Simulation summary

| Formula | System | Functional | Remark | Result |
|---|---|---|---|---|
| interstitial Cl in the subsurface of Si/Ti-terminated Ti5Si3(0001) | 2.1 Cl atoms/nm², lowest-energy site within 2.15 Å below the surface | rev-vdW-DF2 | run without spin, though it may be magnetic | frequency ν of the softest of the three localized Cl modes with the host held fixed 286 cm-1; vibrational wavenumber of Cl in the frozen host (intermediate mode of three) 312 cm-1; Cl vibrational frequency (highest of three modes, frozen lattice) 313 cm-1 |
| Cl in-diffusion saddle point for the mixed Al–Sc termination of Al3Sc(111) | 1.1 chlorine atoms per square nanometre, between its most stable site on the surface and its most stable site 2.15 to 4.3 Å down | rev-vdW-DF2 | the saddle leads to a state with a displaced host atom | wavenumber ν̃ of the lower of two localised Cl modes across the path in a static lattice 203 cm-1; higher frequency of the two Cl modes orthogonal to the reaction coordinate in a rigid host 277 cm-1 |
| subsurface Cl interstitial at the Al-terminated Al3Ti(110) surface | 1.4 Cl atoms/nm², lowest-energy site 2.15–5 Å below the surface | rev-vdW-DF2 | metastable, as a structure with a displaced host atom lies over 1 eV lower | frequency ν of the softest of the three localized Cl modes with the host held fixed 209 cm-1; vibrational wavenumber of Cl in the frozen host (intermediate mode of three) 351 cm-1; Cl vibrational frequency (highest of three modes, frozen lattice) 381 cm-1 |
| an extra Cl atom in amorphous Mo2C | in one cell, at the most stable site, with nearby atoms Mo 2.34, Mo 2.38, Mo 2.38, Mo 2.45, Mo 2.95 Å away | DFT (r2SCAN) | a most stable site has a host atom moved to another place, and a lower one may have been missed; a learned potential made the glass | frequency of the lowest of three localized Cl vibrations with the host held fixed 252 cm-1; frequency of the second-lowest of the three chlorine vibrational modes with the host held fixed 281 cm-1; Cl vibrational frequency (frozen host, highest of three modes) 420 cm-1 |